Simulation summary

Within r²SCAN, Ir2Rh in P63/mmc is found to have a shear modulus of 196 GPa and a Young's modulus of 495 GPa.

Within HSE, GeLa3Te2 in Fddd is found to have a calculated band gap of 0.0 eV.

F4K3O2TiTl in I4mm was studied in r2SCAN+rVV10, where its volume equals 16 Å³ per atom.

GeSb2Te5 in C2/m was studied in r2SCAN+rVV10, where its bulk modulus equals 18 GPa.